Relaxed structures from a DFT study of Cr on Zr's site in ZrO2 (P21/c)

They can include metastable forms, forms that only their symmetry keeps from distorting, and reference structures, such as a clean host or a free molecule. Many lattices were held, and may come from another functional. Learned potentials proposed many of the starting structures, and made any amorphous part.

A supercell with the defect (1 Cr, 96 O and 47 Zr atoms, charge +2), relaxed in r2SCAN:
144
Lattice="-4.2917 -10.4497 -5.2508 4.2917 -10.4497 5.2508 -11.1685 5.2249 5.2802" pbc="T T T"
Zr -3.373 -10.216 -3.688
O -4.961 -9.089 -2.72
O -4.492 -11.785 -2.47
O -4.456 -6.535 -2.502
O -2.588 -4.266 -1.91
O -2.606 -14.788 -1.839
O -7.779 -9.543 -1.841
O -2.612 -9.543 -1.801
Zr -6.072 -10.682 -1.507
Zr -6.077 -5.435 -1.495
Zr -3.806 -13.284 -1.107
Zr -8.98 -8.055 -1.102
Zr -3.853 -8.069 -1.076
O -2.093 -17.42 -0.811
O -7.275 -12.16 -0.781
O -2.054 -12.185 -0.802
O -7.257 -6.946 -0.784
O -2.133 -6.915 -0.783
O -12.369 -6.913 -0.744
O -0.21 -3.946 -0.235
O -0.209 -19.633 -0.086
O -5.37 -14.411 -0.128
O -0.133 -14.412 -0.095
O -10.572 -9.179 -0.122
O -5.401 -9.191 -0.108
O -0.244 -9.183 -0.105
O -10.543 -3.938 -0.097
O -5.393 -3.948 -0.099
O -4.913 -11.736 0.128
O -10.044 -6.483 0.133
O -4.93 -6.504 0.148
O -3.024 -3.556 0.748
O -3.017 -13.973 0.791
O -8.222 -8.737 0.801
O -3.053 -8.739 0.794
O -13.352 -3.48 0.841
O -8.198 -3.505 0.817
Zr -1.351 -18.08 1.109
Zr -6.501 -12.861 1.106
Zr -1.328 -12.843 1.109
Zr -11.627 -7.602 1.119
Zr -6.511 -7.624 1.125
Zr -1.353 -7.61 1.125
Zr -11.632 -2.374 1.114
Zr -6.493 -2.389 1.118
Zr -1.349 -2.398 1.115
Zr -4.238 -15.462 1.516
Zr -9.41 -10.25 1.514
Zr -4.255 -10.243 1.521
Zr 0.851 -10.203 1.495
Zr -9.394 -4.993 1.532
Zr -4.26 -4.999 1.541
Zr 0.921 -4.997 1.489
Zr -4.264 0.214 1.531
Zr 0.857 -15.514 1.553
O -2.524 -16.584 1.837
O -7.7 -11.355 1.823
O -2.513 -11.346 1.826
O -2.554 -6.137 1.847
O -7.716 -0.857 1.804
O -2.556 -0.927 1.844
O -12.82 -6.094 1.864
O -7.7 -6.133 1.872
O -5.802 -14.34 2.507
O -0.67 -14.328 2.517
O -10.993 -9.109 2.518
O -5.816 -9.108 2.494
O -0.652 -9.121 2.491
O -5.839 -3.887 2.538
O -0.643 -3.893 2.47
O -10.957 -3.84 2.541
O -5.846 1.347 2.507
O -5.34 -17.011 2.739
O -5.35 -11.796 2.746
O -0.157 -11.78 2.728
O -0.2 -6.582 2.744
O -10.502 -11.777 2.764
O -10.49 -6.563 2.756
O -5.363 -6.547 2.822
O -5.394 -1.332 2.757
O -10.541 -1.241 2.764
O 1.718 -9.603 3.317
O -3.48 -14.783 3.431
O -8.57 -14.693 3.418
O -8.657 -9.562 3.424
O -3.476 -9.544 3.419
O -3.457 -4.289 3.396
O -8.772 0.926 3.385
O -8.649 -4.358 3.462
Zr -6.892 -15.867 3.733
Zr -12.079 -10.685 3.749
Zr -6.924 -10.676 3.718
Zr -1.775 -10.676 3.737
Zr -1.767 -5.45 3.731
Zr -6.972 -0.195 3.716
Zr -12.072 -5.436 3.755
Zr -6.93 -5.436 3.765
Zr -12.137 -0.248 3.786
Zr -9.872 -8.07 4.083
Zr 0.495 -8.083 4.13
Zr -9.811 -13.263 4.172
Zr -4.679 -13.274 4.151
Zr 0.481 -13.266 4.152
Zr -4.702 -8.078 4.159
Zr -9.841 -2.813 4.165
Zr -4.683 -2.84 4.17
Zr -9.802 2.513 4.189
O 2.205 -12.146 4.434
O -2.96 -12.17 4.456
O -8.127 -12.137 4.49
O -8.069 -7.065 4.461
O -3.017 -6.886 4.492
O -8.145 -1.706 4.457
O -6.261 -9.222 5.081
O -1.092 -9.179 5.12
O -6.237 -4.011 5.168
O -10.95 -11.735 5.404
O -5.766 -11.733 5.376
O -0.622 -11.726 5.372
O -10.855 -6.511 5.397
O -0.614 -6.514 5.36
O -10.946 -1.291 5.405
O -5.811 -1.283 5.374
O -10.952 3.95 5.498
O -5.997 -6.639 5.553
O 1.268 -8.785 6.005
O -8.888 -8.701 6.009
O -3.901 -8.74 6.023
O -9.031 -3.585 6.031
O -3.912 -3.534 6.048
O -9.068 1.749 6.074
Cr -7.545 -7.652 6.211
Zr -2.196 -7.601 6.351
Zr -7.347 -2.399 6.376
Zr -5.117 -10.194 6.723
Zr -5.134 -5.032 6.849
O -8.305 -6.388 7.001
O -8.537 -11.274 7.079
O -3.418 -6.145 7.121
O -8.557 -0.918 7.1
O -6.748 -8.603 7.43
O -6.702 -3.848 7.799
O -6.045 -6.303 8.3
Zr -7.707 -5.413 9.107
